Computed values

Crystal, Symmetry, Theory, λ × mean-squared phonon energy [meV²], "Logarithmic average phonon frequency ω_log in r2SCAN, including any spin-orbit correction [meV]"
SmAgAs2, #62, r²SCAN, 54.3, 13.9
Ta2Ru6B, Fm-3m, "Eliashberg theory (on r²SCAN's linear response, with PBEsol's spin-orbit correction)", 308, 20.9
La4GeS3, #139, r²SCAN, 94.7, 16.3